Calculated properties

- Cmc21 BaMgF4(010) on I41/amd CaCrO4(101): r2SCAN+rVV10 with HSE06 band edges valence-band offset (BaMgF₄ minus CaCrO₄) -2.06 eV, conduction-band offset (BaMgF₄ minus CaCrO₄) 3.84 eV